Simulation summary

| formula | system | method | remark | result |
|---|---|---|---|---|
| clean Ru(0001) surface | reaction [CH3S]* + Ru(tmm)(CO)3 → [CH3S]Ru(tmm)(CO)2* + CO (Ru(tmm)(CO)3 = tricarbonyl(trimethylenemethane)ruthenium) at a full inhibitor layer of methanethiol (bound by MeSH → CH3S* + ½ H2; 6.3 per nm²), less one molecule per cell,, 1.57 nm² periodic slab model | r2SCAN+rVV10 | not checked against measurements; a spectator ligand has slipped on or left its metal | energy of the adsorbed products relative to the separated reactants -0.70 eV |
| dissociation of adsorbed SiI2(CH3)2 into adsorbed SiI(CH3)2 and I on Mo(110) | - | RPBE//rev-vdW-DF2 | not checked against measurements | reaction energy with each species adsorbed separately -0.16 eV |